transition-state theory on ωB97M-V//r²SCAN+rVV10 run on Si(100)-(2×1) passivated with one H per dimer atom (two per dimer), etch step (*Si)2(*SiH)SiH + HF(g) → (*Si)2SiHF + *SiH2 (HF breaking the Si-Si dimer bond), 1.18 nm² surface cell (remark: r2SCAN+rVV10 missed its lab check on barriers) finished: lg(r/s⁻¹) per free surface site at 25 °C, starting from the gas at a pressure of 1 Torr = -21.3, lg(r/s⁻¹) per free surface site at 250 °C, starting from the gas at a pressure of 1 Torr = -10.7, lg(r/s⁻¹) per free surface site at 600 °C, starting from the gas at a pressure of 1 Torr = -4.9, base-10 logarithm of the forward rate constant in s⁻¹ at 25 °C, with the adsorbed state as the initial state = -15.3, base-10 logarithm of the forward rate constant in s⁻¹ at 250 °C, with the adsorbed state as the initial state = -3.5
transition-state theory on r²SCAN+rVV10 run on otherwise H-covered Si(001)-2×1, reaction SiHCl3(g) → SiHCl2* + Cl* (dissociative adsorption) at neighbouring atoms of two dimers in one row (bare Ge and bare Ge), 2.36 nm² cell (remark: this method missed its lab check on barriers) finished: log rate (base 10, s⁻¹ per free site) with the gas at 1 Torr as the initial state, at 400 °C = 1.4, log rate (base 10, s⁻¹ per free site) with the gas at 1 Torr as the initial state, at 600 °C = 1.4, log rate (base 10, s⁻¹ per free site) with the gas at 1 Torr as the initial state, at 800 °C = 1.5, log rate (base 10, s⁻¹ per free site) with the gas at 1 Torr as the initial state, at 1000 °C = 1.5, base-10 logarithm of the rate constant (s⁻¹) at 400 °C, with the adsorbed state as the initial state = 9.7, base-10 logarithm of the rate constant (s⁻¹) at 600 °C, with the adsorbed state as the initial state = 10.2
transition-state theory on RPBE//r²SCAN+rVV10 run on α-cristobalite SiO2(101) with 4.9 Q3 silanols (single Si-OH) per nm², reaction O-SiMe3* + H → O-SiMe2(CH2)* + H2 (hydrogen abstraction by a radical; following O-H* + SiMe3(NMe2) → O-SiMe3* + HNMe2; the grafted Si is bonded to one O of the surface), 1.63 nm² surface cell (remark: not checked against measurements) finished: log rate (base 10, s⁻¹ per free site) with the gas at 1 Torr as the initial state, at 100 °C = 2.4, log rate (base 10, s⁻¹ per free site) with the gas at 1 Torr as the initial state, at 200 °C = 3.0, log rate (base 10, s⁻¹ per free site) with the gas at 1 Torr as the initial state, at 300 °C = 3.4, log rate (base 10, s⁻¹ per free site) with the gas at 1 Torr as the initial state, at 400 °C = 3.7
transition-state theory on RPBE//r²SCAN+rVV10 run on Ge(100)(2×1) with two Cl atoms per dimer (one on each Ge), etch step (*Ge)2(*GeCl)GeCl + NH3(g) → (*Ge)2(*GeCl)Ge(NH2) + HCl(g) (NH3 replacing Cl), 1.28 nm² surface cell (remark: r2SCAN+rVV10 missed its lab check on barriers; the products lie above the transition state; the saddle may be that of another motion) finished: log10 of the rate of passage through the TS in s⁻¹ per free site from the gas-phase reactant at 1 Torr and 25 °C = -12.8, log10 of the rate of passage through the TS in s⁻¹ per free site from the gas-phase reactant at 1 Torr and 250 °C = -6.6, log10 of the rate of passage through the TS in s⁻¹ per free site from the gas-phase reactant at 1 Torr and 600 °C = -3.1
transition-state theory on ωB97M-V//r²SCAN+rVV10 run on GaN(0001)-2×2, N adatom structure, H-covered, reaction CH3(g) + H* → CH4(g) (abstraction by a radical) at a surface N adatom, 1.05 nm² surface cell (remark: r2SCAN+rVV10 missed its lab check on barriers; a higher saddle may lie on the way; the barrier may be largely the molecule's release from another site) finished: log rate (base 10, s⁻¹ per free site) with the gas at 1 Torr as the initial state, at 700 °C = 0.8, log rate (base 10, s⁻¹ per free site) with the gas at 1 Torr as the initial state, at 900 °C = 1.4, log rate (base 10, s⁻¹ per free site) with the gas at 1 Torr as the initial state, at 1100 °C = 1.9
transition-state theory on ωB97M-V//r²SCAN+rVV10 run on 4H-SiC(000-1) with bilayer-height steps and H termination away from the reaction site, reaction NH3(g) → NH2* + H* (dissociative adsorption; NH2 goes to the Si atom and H to the C atom) at an atom of a step's edge and a top atom bonded to it (bare Si and bare C), 2.62 nm² surface cell (remark: r2SCAN+rVV10 missed its lab check on barriers) finished: log rate (base 10, s⁻¹ per free site) with the gas at 1 Torr as the initial state, at 1350 °C = 4.7, log rate (base 10, s⁻¹ per free site) with the gas at 1 Torr as the initial state, at 1600 °C = 4.5, base-10 logarithm of the rate constant (s⁻¹) at 1100 °C, with the adsorbed state as the initial state = 10.9, base-10 logarithm of the rate constant (s⁻¹) at 1350 °C, with the adsorbed state as the initial state = 11.3, base-10 logarithm of the rate constant (s⁻¹) at 1600 °C, with the adsorbed state as the initial state = 11.5
transition-state theory on RPBE//r²SCAN+rVV10 run on HfO2(-111) (monoclinic, fluorinated surface, 18.3 F/nm²), ligand transfer F* + AlCl(CH3)2 → CH3* + AlFCl(CH3), which hands CH3 to a top Hf atom (originally bonded to 5 F and 3 O), 1.31 nm² surface cell (remark: r2SCAN+rVV10 missed its lab check on barriers; a higher saddle may lie on the way; other bonds change too; the barrier may be largely the molecule's release from another site; the products lie above the transition state; the starting site has a lower form; the surface is metastable, as it has a lower form; this method's largest rise lies between other states) finished: lg(r/s⁻¹) per free surface site at 150 °C, starting from the gas at a pressure of 1 Torr = -15.2, lg(r/s⁻¹) per free surface site at 250 °C, starting from the gas at a pressure of 1 Torr = -12.5, lg(r/s⁻¹) per free surface site at 350 °C, starting from the gas at a pressure of 1 Torr = -10.6
transition-state theory on HSE06-D3(BJ)//r²SCAN+rVV10 run on amorphous InGaZnO4 with 6.9 OH per nm², reaction O-AlEt2* + H2O → O-AlEt(OH)* + C2H6 (co-reactant's ligand exchange; following O-H* + AlEt3 → O-AlEt2* + C2H6; the grafted Al is bonded to one O and one OH of the surface), 1.16 nm² cell (remark: r2SCAN+rVV10 missed its lab check on barriers; one patch of a glass that a learned potential made; the reference surface relaxed to a lower form) finished: log rate (base 10, s⁻¹ per free site) with the gas at 1 Torr as the initial state, at 100 °C = -0.4, log rate (base 10, s⁻¹ per free site) with the gas at 1 Torr as the initial state, at 200 °C = -0.1, log rate (base 10, s⁻¹ per free site) with the gas at 1 Torr as the initial state, at 300 °C = 0.2, log rate (base 10, s⁻¹ per free site) with the gas at 1 Torr as the initial state, at 400 °C = 0.3, base-10 logarithm of the rate constant (s⁻¹) at 100 °C, with the adsorbed state as the initial state = 2.2, base-10 logarithm of the rate constant (s⁻¹) at 200 °C, with the adsorbed state as the initial state = 4.3
transition-state theory on rev-vdW-DF2//r²SCAN+rVV10 run on clean InN(10-10), reaction SiH4(g) → SiH3* + H* (dissociative adsorption; SiH3 goes to the N atom and H to the In atom) at two bonded surface atoms (bare In and bare N), 1.61 nm² cell (remark: r2SCAN+rVV10 missed its lab check on barriers) finished: log rate (base 10, s⁻¹ per free site) with the gas at 1 Torr as the initial state, at 400 °C = 3.6, log rate (base 10, s⁻¹ per free site) with the gas at 1 Torr as the initial state, at 550 °C = 3.5, log rate (base 10, s⁻¹ per free site) with the gas at 1 Torr as the initial state, at 700 °C = 3.5, base-10 logarithm of the rate constant (s⁻¹) at 400 °C, with the adsorbed state as the initial state = 10.5, base-10 logarithm of the rate constant (s⁻¹) at 550 °C, with the adsorbed state as the initial state = 10.8, base-10 logarithm of the rate constant (s⁻¹) at 700 °C, with the adsorbed state as the initial state = 11.0